Calculated properties

Task: estimate the r2SCAN result for RuFe$_2$Si [No. 47].
Answer: resistivity times mean free path along worst axis 92.7 ×10⁻¹⁶ Ω m²

Task: estimate the r2SCAN result for Sn$_2$AgMgCa [No. 119].
Answer: resistivity times mean free path along worst axis 33.9 ×10⁻¹⁶ Ω m²

Q: What does r2SCAN give for AgAu4Zn2Al [R-3m]?
A: The resistivity times mean free path along worst axis is 11.1 ×10⁻¹⁶ Ω m².

Q: What does r2SCAN give for SrMg2In3 [Cmcm]?
A: The resistivity times mean free path along worst axis is 29.6 ×10⁻¹⁶ Ω m².

Task: estimate the r2SCAN result for IrCo$_3$ [No. 44].
Answer: resistivity times mean free path along worst axis 9.20 ×10⁻¹⁶ Ω m² and spin polarisation of current 14 %

Q: What does r2SCAN give for Ni$_5$ScP [No. 123]?
A: The resistivity times mean free path along worst axis is 29.1 ×10⁻¹⁶ Ω m².

Q: What does r2SCAN give for SnPd$_3$Sr$_4$ [No. 25]?
A: The resistivity times mean free path along worst axis is 70.3 ×10⁻¹⁶ Ω m².

Q: What does r2SCAN give for Ga$_3$Ni$_2$Ca$_4$ [No. 12]?
A: The resistivity times mean free path along worst axis is 31.4 ×10⁻¹⁶ Ω m².

Task: estimate the r2SCAN result for Rh2Ga3 [P-3m1].
Answer: resistivity times mean free path along worst axis 11.9 ×10⁻¹⁶ Ω m²

Task: estimate the r2SCAN result for Co$_4$MnTi$_3$ [No. 166].
Answer: resistivity times mean free path along worst axis 20.1 ×10⁻¹⁶ Ω m² and spin polarisation of current 54 %

Task: estimate the r2SCAN result for InSr [No. 51].
Answer: resistivity times mean free path along worst axis 37.1 ×10⁻¹⁶ Ω m²

Q: What does r2SCAN give for SrBa$_2$ [No. 71]?
A: The resistivity times mean free path along worst axis is 55.0 ×10⁻¹⁶ Ω m² and the spin polarisation of current is 38 %.

Q: What does r2SCAN give for Ga$_4$Pt$_3$PdBa$_2$ [No. 115]?
A: The resistivity times mean free path along worst axis is 48.3 ×10⁻¹⁶ Ω m².

Q: What does r2SCAN give for La2Pt3Al4Sn [P-4m2]?
A: The resistivity times mean free path along worst axis is 48.4 ×10⁻¹⁶ Ω m².

Task: estimate the r2SCAN result for Ir$_3$Mg$_2$P [No. 166].
Answer: resistivity times mean free path along worst axis 24.3 ×10⁻¹⁶ Ω m²

Task: estimate the r2SCAN result for Zn$_3$Au$_{12}$Ag [No. 123].
Answer: resistivity times mean free path along worst axis 11.1 ×10⁻¹⁶ Ω m²